Computed values

rev-vdW-DF2 run on clean (001) surface of monoclinic WO₃, ordered monolayer of the phosphonic acid C18H39O3P (R-PO(OH)2 → RPO3H* + H*, R = octadecyl, H* on a surface anion) (remark: not checked against measurements; a small difference, which magnifies errors; at one density or more, protons moved, so the layer isn't quite the equation's product) finished: reaction energy per added molecule (on going from 1.84 to 3.69 per nm², negative if favourable) = -3.4 eV
RPBE//r2SCAN+rVV10 run on clean Cu(110) surface, inhibitor layer of butanethiol (bound by BuSH → C4H9S* + ½ H2), 1.08 nm² cell (remark: r2SCAN+rVV10 missed its lab check on layers' densities and losses) finished: reaction energy per added molecule (from 5.6 to 6.5 per nm²) = 2.38 eV
r2SCAN+rVV10 on rev-vdW-DF2 geometries run on pristine TiN(100), ordered monolayer of the alkyne C14H26 (R-C≡CH → RCC* + ½ H2, R = dodecyl) (remark: not checked against measurements; a small difference, which magnifies errors) finished: reaction energy per added molecule (on going from 3.20 to 3.74 per nm², negative if favourable) = -1.0 eV, reaction energy per added molecule (on going from 3.74 to 4.48 per nm², negative if favourable) = -1.5 eV
rev-vdW-DF2 run on bare W(110) surface, ordered monolayer of the phosphonic acid C6H6F9O3P (R-PO(OH)2 → RPO3H* + ½ H2, R = 1H,1H,2H,2H-perfluorohexyl) (remark: not checked against measurements; a small difference, which magnifies errors) finished: reaction energy per added molecule (on going from 2.36 to 2.83 per nm², negative if favourable) = -3.1 eV, reaction energy per added molecule (on going from 2.83 to 3.54 per nm², negative if favourable) = -3.3 eV